When single-layer MoS2 after substitution of 2.9 S/nm² by F (1.40 nm² slab cell) is calculated with r2SCAN+rVV10 (remark: from a provisional projection), the ICOHP(F-Mo), mean for added F bonded to 2 Mo is -2.55 eV and the average covalent bond order ICOBI between F and Mo for newly added F bonded to 2 Mo is 0.31.
We ran r2SCAN+rVV10 on O-precovered Mo(110) (θ_O = 0.5 ML, 2×1, threefold hollows) after F adsorption to a coverage of 10.7 nm⁻² (1.12 nm² slab cell) (remark: a rebuilt layer, which a real surface needn't reach; from a provisional projection) and found that its ICOHP(F-Mo), mean for added F bonded to 3 Mo is -2.01 eV and its average covalent bond order ICOBI between F and Mo for newly added F bonded to 3 Mo is 0.22.